Simulation summary

1. Sr$_2$TiSnO$_6$ (Fm$\bar{3}$m, cubic): DFT-LDA (remark: doubtful: the cell and its end members may not have kept one structure) alloy formation enthalpy from the Pm$\bar{3}$m parent compounds SrTiO$_3$ and SrSnO$_3$ -2.578 meV/atom